Crystal & Case & Method & Remark & Zn 1s binding energy shift in the initial-state approximation, relative to the Zn mean in the pristine film [eV] & Initial-state Zn 1s core-level binding energy shift relative to the same atom in the defect-free structure [eV] \\
\hline
amorphous gallium-zinc oxide (1:2 Ga:Zn) & Zn atom (neighbours O at 1.95, 2.00 and 2.32 Å; H at 1.56 Å; nearest metal Zn at 2.77 Å; 1.56 Å from the defect) at an O vacancy holding one H (charge -1; as H on metal; the missing O was bonded to 1 Ga and 2 Zn; nearest metals Zn at 1.5 Å, Ga at 1.6 Å, Zn at 1.9 Å, Ga at 3.2 Å and Zn at 3.2 Å) & DFT (r2SCAN) & not checked against measurements; a learned potential made the glass; metals trap two of the electrons, and in HSE06 such forms are almost never as stable as charge +1; without the cell's charged background, about 0.2 eV higher per unit of positive charge; with the core hole its sign may differ & 0.27 & 0.28 \\